First-principles data

When an O atom (bonded to 3 In and 1 Ga at 1.89 to 2.44 Å) in amorphous oxide with a metal composition of In:Ga:Zn = 3:1:1 (defect-free, quenched sample 1) is calculated with HSE06 on r2SCAN geometries (remark: such values missed their lab check; a learned potential made the glass), the ¹⁷O quadrupolar coupling constant C_Q is 2.11 MHz. We ran PBEsol on a single Pd adatom on monolayer h-BN (unreacted with the surface) (remark: the same calculation in r2SCAN+rVV10 missed its lab check) and found that its −E_ads, relative to the free atom (positive for stable adsorption) is 1.36 eV.